crystal; space group; system; method; remark; result
(001)-oriented polar orthorhombic ZrO2 (space group Pca2_1) between short-circuited carbon-terminated TiC(111) electrodes; -; 8 cation planes thick, rock-salt TiC strained to fit the film, single domain, polarization counted from cubic fluorite, polarity named as it started, planes counted from the interface that the polarization points away from; r²SCAN+rVV10; "not checked against measurements; the film didn't stay uniform, so its phase and any polarization are only the starting ones; an electrode reconstructed; an interface reacted"; "mean cation Bader charge q_Bader in cation plane 1 2.59 e; mean cation Bader charge q_Bader in cation plane 2 2.68 e; mean cation Bader charge q_Bader in cation plane 3 2.68 e; mean cation Bader charge q_Bader in cation plane 4 2.68 e; mean cation Bader charge q_Bader in cation plane 5 2.68 e; mean cation Bader charge q_Bader in cation plane 6 2.68 e"
Co at the Σ9 symmetric tilt GB in fcc Rh with boundary plane (221) and tilt axis [1-10]; -; substitutional solute on the Rh site, 1.15 atoms nm⁻²; r²SCAN + Landauer transport; "this method missed its lab check on pure metals' clean boundaries; what a magnetic solute adds depends strongly on the functional; may not be converged"; "spin-up RA product 0.830 fΩ m²; AR_↓ 0.830 fΩ m²"
isolated Ti adatom on strained Al(111) (in-plane ε_xx = ε_yy = −1.5%); -; -; transition-state theory on RPBE with r²SCAN+rVV10's prefactor; not checked against measurements; "hopping rate per path in the easiest direction at 25 °C 2.2e+10 s⁻¹; hopping rate per path in the easiest direction at 100 °C 5.9e+10 s⁻¹"
amorphous multicomponent oxide with In, Ga and Zn cations in a mole ratio of 1:3:6; -; "O atom (bonded to 1 Ga and 2 Zn; 2.85 Å from the defect) (the lower in shift of 2 such) at interstitial H (charge -1; as H on metal; nearest metals Zn at 1.6 Å, Zn at 1.9 Å, Zn at 2.7 Å, Ga at 2.9 Å and Zn at 3.3 Å)"; r2SCAN; "not checked against measurements; a learned potential made the glass; usually not the lowest form at this charge; includes a lasting rearrangement of the glass; without the cell's charged background, about 0.2 eV higher per unit of positive charge; with the core hole its sign may differ"; "O 1s binding energy shift in the initial-state approximation, relative to the O mean in the pristine film -0.35 eV; defect-induced initial-state shift in the O 1s binding energy of the same atom -0.02 eV"
hydrogenated amorphous silicon, with 10% H (modelled as H12Si108); -; reaction Si-Si + HCl → Si-Cl + H-Si of one molecule with one Si-Si bond, at one 2.41 Å bond picked as typical, with the attacked Si bonded to 4 Si, and the leaving Si to 4 Si at angles of 90°, 107° and 118° to the bond; transition-state theory on r²SCAN+rVV10; "not checked against measurements; a learned potential made the glass; other bonds change too; may be several orders of magnitude too high; the highest of 2 saddles; no tunnelling or back reaction"; lg k at 25 °C (rate constant k in s⁻¹, reactant molecule already beside the bond) 10.6
ordered Hf0.5Zr0.5O2; Pc; Al–F complex (Al_Zr–F_O), polar orthorhombic phase, Hf and Zr in alternate (001) planes, charge +1, spin 1/2, on the O site with 2 Hf and 1 Zr at a mean 2.11 Å, about C1 symmetry, nucleus: Zr with 7 O at 2.08 to 2.26 Å, 3.6 Å from the atom with the most spin; r²SCAN on HSE06 geometries; "a lower, rearranged state exists; the isotropic part lacks core polarization; in a test radical the isotropic part was over 25% off the all-electron value"; anisotropic component (A∥ − A_iso)/2 of the ⁹¹Zr hyperfine tensor -0.32 MHz
aqueous cleavage of the Si-H bond of SiH2(CH3)-H (a cluster model of hydrogen-rich SiC or SiCO) by F⁻; -; associative pathway, 3 additional explicit waters, etchant concentration 1 mol/L; r²SCAN-D4/SMD//B3LYP-D4; "this method missed its lab check; the change with temperature is unreliable"; common logarithm of the transition-state theory (TST) rate per bond per second in 1 molar etchant at 80 °C -1.9
F-covered Si(100)-p(2×1) with all dimers doubly occupied (one F per dimer Si); -; "Cl atom (bonded to Al; Cl-Al 2.07 Å) of intact adsorbed AlCl3, coverage = 0.85/nm2"; PBEsol ΔSCF on r²SCAN+rVV10 geometries; "not checked against measurements; at best metastable, as a reacted form is lower"; ΔBE(Cl 2p3/2) vs. Cl bonded to Al in AlCl3(g) -1.30 eV
orthorhombic antipolar polymorph of Hf0.5Zr0.5O2 with Pbca symmetry; -; polar-phase (011) in-plane lattice, ε_∥ = -2%, this phase in its lowest-energy epitaxial orientation, single quasirandom Hf16Zr16O64 supercell; LDA; not checked against measurements; "shortest lattice parameter of the pseudocubic cell 4.978 angstrom; length of the middle pseudocubic axis 5.009 angstrom; longest pseudocubic lattice parameter 5.094 angstrom"
aqueous Hf(OH)3-OHf(OH)3 + H3PO4 reaction (Hf–O cleavage, HfO2 cluster model); -; 4 extra explicit H2O, [etchant] = 1 M, incoming ligand coordinates to the metal first; ωB97M-V/SMD//B3LYP-D4; "this method missed its lab check; the metal has fewer neighbors than in many solids, so may react far more easily than its film; the metal may hold too few waters; ωB97M-V's barriers on metals are below measured ones; forms with a further bridge, which can be much lower, were left out"; "activation free energy at 25 °C (largest rise from the reactants or any earlier minimum) 51.4 kJ/mol; common logarithm of the transition-state theory (TST) rate per bond per second in 1 molar etchant at 25 °C 3.8"
initially bare β-Si3N4(10-10), then modified (added HF: 0.8 per nm²); -; recoil ejection of SiF from the surface, SiF recoiling as a unit along the outward normal, bound to the surface by 3 Si–N bonds, its Si initially 1.58 Å below the uppermost atom, 1.32 nm² supercell at 0 K; r²SCAN+rVV10 on r²SCAN geometries; not checked against measurements; energy to remove a neutral SiF fragment to infinity without any relaxation 12.64 eV
IrO2; P42/mnm; interstitial Ar diffusion; PBEsol on rescaled r²SCAN geometries; "not checked against measurements; the small cell strains the saddle, raising its energy"; "migration energy for three-dimensional diffusion excluding zero-point energy 2.76 eV; 3D diffusion barrier with r2SCAN zero-point correction 2.75 eV"
wurtzite AlN; P63mc; Sc–H complex (Sc_Al–H_i), charge 0, spin 1/2, about Cs symmetry, nucleus: Al with 4 N at 1.87 to 1.89 Å, 3.98 Å from the atom with the most spin; HSE06; "this charge is never the stable one; the isotropic part lacks core polarization"; "isotropic hyperfine parameter a for ²⁷Al 24.8 MHz; ²⁷Al anisotropic hyperfine constant b (A∥ = a + 2b) 2.57 MHz"
α-cristobalite SiO2(101) with a single-silanol density of 4.9 nm⁻²; -; "reaction O-AlMe(OiPr)* + NH3 → O-AlMe(NH2)* + iPrOH (co-reactant's ligand exchange; following O-H* + AlMe2(OiPr) → O-AlMe(OiPr)* + CH4; the grafted Al is bonded to one O and one OH of the surface), calculated in a cell of 1.63 square nanometers"; RPBE//r²SCAN+rVV10; r2SCAN+rVV10 missed its lab check on barriers; "intrinsic activation energy (adsorbed state to transition state) 0.85 eV; transition-state energy relative to the separated reactants 0.22 eV; E(TS) − E(adsorbed products) 0.09 eV"
amorphous HfO2 with 6.7 OH per nm²; -; N atom (bonded to 2 C and Al, and to Hf of the surface) of intact adsorbed Al(NMe2)3, coverage 0.84 per nm²; HSE06 ΔSCF on r²SCAN+rVV10 geometries; "not checked against measurements; one small patch, and a learned potential made the glass; at best metastable, as a reacted form is lower"; ΔE_B(N 1s) relative to N bonded to 2 C and Al in Al(NMe2)3(g) -0.48 eV
Mg on S's site in free-standing monolayer 2H-MoS2; -; -; rev-vdW-DF2; not checked against measurements; charge-neutral formation energy using hcp magnesium and alpha-sulfur as chemical-potential references 2.78 eV